compound, symmetry, functional, computed min. direct gap [eV]
Ag3BiS3, R3c, HSE, 2.20